rhombohedral LaLuAl2O6 in R32; SCAN; volume: 10 Å³/atom